Calculated properties

The (010) surface of HgZn2S3 (Fdd2) (5.9 Å film) was studied in Stillinger-Weber (force field), where its γ_surf equals 0.92 J m-2.